First-principles data

Compound, System, Theory, Result
third transition state in the aqueous cleavage of the Ge-Si bond of Ge(SiH3)(OH)2-SiH3 (a cluster model of SiGe) by F⁻, "1 further explicit water, etchant at 1 mol/L, associative path; at this point: H transfer", B3LYP-D4/C-PCM, Ge-Si distance (bond to the leaving group) 4.070 Å; magnitude of the imaginary frequency 1139 cm-1
intermediate (IM) on the aqueous-phase pathway for Ge–Si bond breaking by HF in the Ge(SiH3)2F-SiH3 cluster model of SiGe, "3 further explicit waters, etchant at 1 mol/L, associative path; at this point: adduct", B3LYP-D4/C-PCM, Ge-Si distance (bond to the leaving group) 2.394 Å